At the r2SCAN+rVV10 level, NaCaSn3GeAs4 (space group R3m) shows an energy of formation of -0.45 eV per atom.
At the DFT (r2SCAN) level, tetragonal FeSi2 (space group P4/mmm) shows a shear modulus of 140 GPa and a Young's modulus of 340 GPa. When FeSi2 (Cmce) is measured, the Young's modulus is 205 GPa.
At the DFT (r2SCAN) level, orthorhombic Al4ZnP2Se4 (space group C222) shows a shear modulus of 34 GPa and a Young's modulus of 85 GPa.
At the DFT (r2SCAN) level, triclinic Cs11Sb3O13 (space group P-1) shows a density of 4.69 g/cm³, an energy above competing phases of 8 meV/atom and a cohesive energy of 3.57 eV/atom.
At the DFT (r2SCAN) level, monoclinic Mn2Ca5N6 (space group Pm) shows a bulk modulus of 75 GPa.
According to r2SCAN+rVV10, Sn2Ge3Si14 (space group C2221) has an energy of formation of 0.05 eV per atom.
According to r2SCAN+U+rVV10, rhombohedral V2NiF12 (space group R-3) has an energy of formation of -2.70 eV per atom.
According to hybrid DFT (HSE06), Zn5Al18O32 (space group P-42m) has a calculated band gap of 5.97 eV.
According to DFT (r2SCAN), orthorhombic MoWS4 (space group Pmn21) has a net moment of 0.00 μB per atom.
At the DFT (r2SCAN) level, the (10-10) surface of wurtzite BP (space group P63mc) shows an ionization potential of 5.05 eV.
At the r2SCAN+rVV10 level, Ca3AlAs3 (space group Pnma) shows a bulk modulus of 52 GPa.
At the DFT (r2SCAN) level, rhombohedral Sn5O25As6 (space group R-3) shows a bulk modulus of 42 GPa.
According to an optimally tuned hybrid (PBE-based, with a spin-orbit correction), cubic WZnBa2O6 (space group Fm-3m) has a calculated excess of the least direct gap over the band gap, by the optimally tuned hybrid of 0.11 eV.
At the DFT (r2SCAN) level, triclinic Pa2GeO6 (space group P-1) shows a density of 8.17 g/cm³, an energy above competing phases of 89 meV/atom and a cohesive energy of 6.95 eV/atom.
According to DFT (r2SCAN), hexagonal Ni6LaGe4 (space group P-6m2) has a calculated band gap of 0.00 eV.
According to DFT (r2SCAN), the (121) surface of perovskite CuNdO3 (space group Pnma) (terminated at a different atomic plane) has a surface energy of 1.42 J/m².
At the DFT (r2SCAN) level, a neutral vacant O site in tetragonal Ir8Ag8O27 (space group P-4m2) (oxygen-rich environment) shows a defect formation energy of 0.31 eV.
According to DFT (r2SCAN), Rb2CaZn2Si2H10 (space group P-1) has a volume of 17.2 Å³ per atom.
According to DFT (r2SCAN), rhombohedral Cu4KAs2 (space group R-3m) has a net moment of 0.00 μB per atom.
At the the study of doping limits (r2SCAN, against HSE06's band edges) level, tetragonal Zn3MgO4 (space group P-4m2) shows a p-type doping limit above the valence-band top of 0.13 eV and a n-type doping limit below the conduction-band bottom of -1.68 eV.
According to DFT (r2SCAN), Ti5Al11 (space group C2/m) has a shear modulus of 79 GPa and a Young's modulus of 194 GPa.
According to hybrid DFT (HSE06), monoclinic V7GaAg7GdF48 (space group Cm) has a calculated band gap of 1.74 eV.
At the DFT (r2SCAN) level, Rb2PdS (space group Cmcm) shows a net moment of 0.00 μB per atom.
At the DFT (r2SCAN) level, a H interstitial in cubic BiNb6Te (space group Pm-3) (remark: in a cell of 8 atoms) shows a binding energy of one added H atom of 0.04 eV and a volume that one added H atom takes up of 3.3 Å³.
At the r2SCAN+rVV10 level, rhombohedral UBa3O6 (space group R-3) shows a density of 6.21 g/cm³, an energy above competing phases of 29 meV/atom and a cohesive energy of 6.29 eV/atom.
According to r2SCAN+U, cubic V2PbO7 (space group Pa-3) has an energy of formation of -1.90 eV per atom.
According to r2SCAN+rVV10, triclinic Cs2TaO2F5 (space group P1) has a bulk modulus of 26 GPa.
According to r2SCAN+rVV10, the (110) surface of orthorhombic WVNaRb4O4F8 (space group Pmm2) (remark: may be polar) has a surface energy of 0.47 J/m².
At the RPBE level, the (001) surface of monoclinic AgTa3 (space group C2/m) (slab: large) shows an adsorption energy of O by RPBE of -0.39 eV.
According to r2SCAN+D4, rhombohedral TbGeSe3 (space group R-3) has a bulk modulus of 25 GPa.
At the DFT (r2SCAN) level, the (001) surface of tetragonal HfMgAs2 (space group I41/amd) shows a work function of 4.56 eV.
At the DFT (r2SCAN) level, monoclinic Ti8LuO6 (space group P2/m) shows a calculated band gap of 0.00 eV.